When the (010) facet of Sr2PbSnO6 (P21/c) (5.9 Å thick) is calculated with HISS, the theoretical smallest valence-to-conduction band gap at the same k-point is 3.337 eV.
When the (100) facet of RbIO2F2 (Pca21) (12.7 Å thick) is calculated with GAM, the theoretical smallest valence-to-conduction band gap at the same k-point is 4.349 eV.
When BiSbSeTe2 (Cm) is calculated with r2SCAN+D3(BJ), the theoretical smallest valence-to-conduction band gap at the same k-point is 0.656 eV.
We ran HSE12 on Al2PSb (I-42d) and found that its theoretical smallest valence-to-conduction band gap at the same k-point is 2.012 eV.